DFT results

Within r2SCAN+rVV10, Cs₂AgBiSe₃ (space group P2₁3, cubic) is found to have a bulk modulus of 17 GPa.